Simulation summary

formula; space group; case; theory; density of states within about 0.4 eV of the Fermi level [states/eV per atom]
Sn3SiGe4; P3m1, #156; neutral Ge vacancy (next to 3 Ge and 1 Si), 32 atoms/cell; DFT (PBE); 0.256